[r²SCAN] NdTiGe (P4/nmm): free-carrier plasma frequency = 2.92 eV, RMS Fermi velocity = 3.10 ×10⁵ m/s, ρ0λ product = 20.2 ×10⁻¹⁶ Ω m², smallest intraband plasma frequency = 2.36 eV, maximum plasma frequency = 3.16 eV, ρλ along the most favorable axis = 18.8 ×10⁻¹⁶ Ω m²
[r²SCAN] ScCu2In (No. 194): Cu quadrupolar coupling constant CQ (absolute value) = 9.08 MHz, Cu NQR frequency ν_NQR (highest line) = 4.54 MHz, EFG tensor eigenvalue Vzz for In = 19.4 ×10²¹ V/m², In quadrupolar asymmetry parameter ηQ = 0.00, In quadrupolar coupling constant CQ (absolute value) = 363 MHz, In NQR frequency ν_NQR (highest line) = 60.4 MHz